Computed values

1. Al1 Au1 Ni1 Zr1 (space group P$\bar{3}$m1): SevenNet-0 (machine-learned potential) bulk modulus B$_0$ 135 GPa